Formula & Symmetry & Functional & G [GPa] & Young's modulus E [GPa] & lab value \\
\hline
GaAcN & #166 & r2SCAN+rVV10 & 44 & 114 & - \\
ScBi3S6 & #148 & r²SCAN & 17 & 45 & - \\
Sc5AsTe5 & #12 & r2SCAN+rVV10 & 41 & 100 & - \\
ordered FeGa0.2Al0.8 & #123 & r²SCAN & 81 & 205 & - \\
Zn2As2O7 & C2/c & r2SCAN+rVV10 & 38 & 98 & - \\
Cd8Pt4Na & #139 & r²SCAN & 36 & 96 & - \\
Ni2ZnB & C2/m & r²SCAN & 75 & 199 & - \\
ScSrIO6 & #149 & r²SCAN & 43 & 113 & - \\
Ag2CdSiTe3Se & P1 & r2SCAN+rVV10 & 13 & 36 & - \\
Zr2Ge & #140 & r²SCAN & 90 & 219 & - \\
B2 CoFe & #221 & r²SCAN & 119 & 297 & - \\
Li2Si & #166 & r²SCAN & 27 & 64 & Li2Si (phase not stated): Young's modulus 68 GPa (approximate, read from a plot, nanoindentation) \\
SnPtO4 & #109 & r²SCAN & 86 & 230 & - \\
Sc2Mg2Ti & I4/mmm & r²SCAN & 33 & 81 & - \\
Ga5As3Te3 & #25 & r2SCAN+rVV10 & 33 & 81 & - \\
CaY2Ge4O12 & Cmme & r2SCAN+rVV10 & 62 & 159 & - \\